DFT results

We ran r2SCAN+rVV10 on Br8Ga2NpPb (space group P2/m) and found that its hole effective mass mh* at 3° from the (001) normal is 0.90 m_e, its effective hole mass parallel to b is 2.6 m_e and its mh* (3° from a) is 2.8 m_e.